Calculated properties

1. rhombohedral LaRhPt2Ga4 (R-3m): r2SCAN meta-GGA occupation n_5d per Pt atom 8.9, occupied Pt 5d band center relative to the Fermi level -3.89 eV, occupation n_4s per Ga atom 1.1, occupied Ga 4s band center relative to the Fermi level -7.10 eV, occupation n_4p per Ga atom 2.1, occupied Ga 4p band center relative to the Fermi level -3.92 eV
2. hexagonal Zr5Pb3 (P6_3/mcm): r2SCAN meta-GGA occupation n_4d per Zr atom 3.1, occupied Zr 4d band center relative to the Fermi level -1.67 eV, occupation n_6s per Pb atom 1.4, occupied Pb 6s band center relative to the Fermi level -9.43 eV, occupation n_6p per Pb atom 3.0, occupied Pb 6p band center relative to the Fermi level -2.79 eV
3. tetragonal K3MgBr5 (I4/mcm): r2SCAN+rVV10 occupation n_3p per K atom 6.0, centroid of the occupied K 3p PDOS (E_VBM = 0) -12.44 eV, occupation n_4p per Br atom 5.8, centroid of the occupied Br 4p PDOS (E_VBM = 0) -1.61 eV
4. Cs2CdTiS4 (Fddd): r2SCAN+rVV10 occupation n_5p per Cs atom 6.0, centroid of the occupied Cs 5p PDOS (E_VBM = 0) -7.70 eV, occupation n_4d per Cd atom 10, centroid of the occupied Cd 4d PDOS (E_VBM = 0) -7.75 eV, occupation n_3d per Ti atom 2.7, occupation n_3p per S atom 4.9
5. monoclinic Na2In2B2P4O16(OH)2 (P2_1/c): r2SCAN meta-GGA occupation n_5s per In atom 0.5, centroid of the occupied In 5s PDOS (E_VBM = 0) -5.95 eV, occupation n_5p per In atom 0.7, centroid of the occupied In 5p PDOS (E_VBM = 0) -4.31 eV, occupation n_1s per H atom 0.3, centroid of the occupied H 1s PDOS (E_VBM = 0) -6.26 eV
6. monoclinic Ag4Cl3F2 (C2/c): r2SCAN meta-GGA occupation n_4d per Ag atom 9.8, occupied Ag 4d band center relative to the Fermi level -2.35 eV, occupation n_3p per Cl atom 5.5, occupied Cl 3p band center relative to the Fermi level -3.04 eV, occupation n_2p per F atom 5.7, occupied F 2p band center relative to the Fermi level -3.82 eV
7. triclinic C17H17BrO3 (P-1): r2SCAN+rVV10 occupation n_4p per Br atom 5.0, centroid of the occupied Br 4p PDOS (E_VBM = 0) -2.37 eV
8. orthorhombic VCoNiRh (Pmmm): r2SCAN meta-GGA occupation n_4d per Rh atom 8.3, occupied Rh 4d band center relative to the Fermi level -3.65 eV
9. hexagonal Nb2Co3Ga (P6_3/mmc): r2SCAN meta-GGA occupation n_4d per Nb atom 4.3, occupied Nb 4d band center relative to the Fermi level -2.09 eV, occupation n_3d per Co atom 7.7, occupied Co 3d band center relative to the Fermi level -2.87 eV, occupation n_4s per Ga atom 1.2, occupied Ga 4s band center relative to the Fermi level -7.55 eV
10. rhombohedral Cs3K3GeI8 (R-3m): r2SCAN+rVV10 occupation n_5p per Cs atom 6.0, centroid of the occupied Cs 5p PDOS (E_VBM = 0) -7.56 eV, occupation n_3p per K atom 6.0, centroid of the occupied K 3p PDOS (E_VBM = 0) -12.82 eV, occupation n_4s per Ge atom 2.0, centroid of the occupied Ge 4s PDOS (E_VBM = 0) -6.07 eV
11. tetragonal Ba2MgPt4In3 (P-4m2): r2SCAN meta-GGA occupation n_5p per Ba atom 6.0, occupied Ba 5p band center relative to the Fermi level -13.61 eV, occupation n_5d per Pt atom 9.3, occupied Pt 5d band center relative to the Fermi level -2.95 eV, occupation n_5s per In atom 1.4, occupied In 5s band center relative to the Fermi level -5.76 eV
12. Ba2Pd6AlP (R-3m): r2SCAN meta-GGA occupation n_3p per P atom 3.9, occupied P 3p band center relative to the Fermi level -3.79 eV
13. orthorhombic Sr6SnGe2 (Immm): r2SCAN meta-GGA occupation n_4p per Ge atom 4.0, occupied Ge 4p band center relative to the Fermi level -1.51 eV
14. tetragonal Ca2CuAu3Al4 (P-4m2): r2SCAN meta-GGA occupation n_3d per Cu atom 9.8, occupied Cu 3d band center relative to the Fermi level -3.27 eV, occupation n_5d per Au atom 9.6, occupied Au 5d band center relative to the Fermi level -5.61 eV, occupation n_3p per Al atom 2.6, occupied Al 3p band center relative to the Fermi level -3.06 eV
15. rhombohedral MgAl2SnO6 (R3): r2SCAN meta-GGA occupation n_2p per O atom 5.2, centroid of the occupied O 2p PDOS (E_VBM = 0) -2.17 eV
16. orthorhombic Ag3Zn4In (Pmma): r2SCAN meta-GGA occupation n_4d per Ag atom 9.8, occupied Ag 4d band center relative to the Fermi level -5.43 eV, occupation n_3d per Zn atom 10, occupied Zn 3d band center relative to the Fermi level -7.92 eV, occupation n_5s per In atom 1.6, occupied In 5s band center relative to the Fermi level -6.19 eV